Formula; Case; Method; Remark; Activation barrier from the adsorbed reactant [eV]
reaction Ru(EtCp)(dmpd)* → Ru(dmpd)* + (EtCp)* on Ru(0001) precovered with 7.5 O per nm²; 1.59 nm² cell, dmpd: 2,4-dimethylpentadienyl; rev-vdW-DF2; "this method missed its lab check on clean surfaces' barriers; DFT didn't follow the whole path"; 1.53
reaction MoO(PhEt)* → Mo(PhEt)* + O* on Mo(111); PhEt: ethylbenzene; optB88-vdW//rev-vdW-DF2; the same calculation in rev-vdW-DF2 missed its lab check; 0.76